formula & symmetry & case & theory & remark & result \\
\hline
Pd$_{2}$Si & P-62m, no. 189 & tin interstitial & r2SCAN meta-GGA & - & q$_{Bader}$(Sn) 0.72 e; Sn site moment, m(Sn) 0 Bohr magnetons; relaxation volume 24.8 Å3; shortest Sn-Pd interatomic distance 2.54 angstrom; shortest Sn-Si interatomic distance 2.92 angstrom \\
bare (100)-oriented germanium surface with asymmetric dimers in a primitive (2×2) pattern & - & Sn atom (bonded to 4 N) of intact adsorbed Sn(NMe2)4, adsorption density 0.78 nm⁻² & r2SCAN on r2SCAN+rVV10 geometries & at best metastable, as a reacted form is lower; less sure, as electrons probably drifted into a level that the hole pulls down & atoms-in-molecules (AIM) charge on Sn with the core vacancy present and its charge counted 1.85 e; Bader electron gain ΔN of the adsorbate in response to core ionization (overestimates the transferred charge) 0.81 \\
single interstitial Sn atom in a-TiO$_{2}$ & - & for q = +4, averaged over cells with only the lowest-energy site of each counted & r2SCAN meta-GGA & a learned potential made the glass & QTAIM charge of Sn 2.60 e; total magnetic moment 0.0 Bohr magnetons \\
Ti$_{3}$SiC$_{2}$ & P6$_{3}$/mmc, no. 194 & added Sn atom, having replaced one Si by kick-out, that Si pushed off its site & r2SCAN meta-GGA & - & q$_{Bader}$(Sn) -0.72 e; Sn site moment, m(Sn) 0 Bohr magnetons; relaxation volume 16.9 Å3; shortest Sn-Ti interatomic distance 2.76 angstrom; shortest Sn-Si interatomic distance 3.05 angstrom \\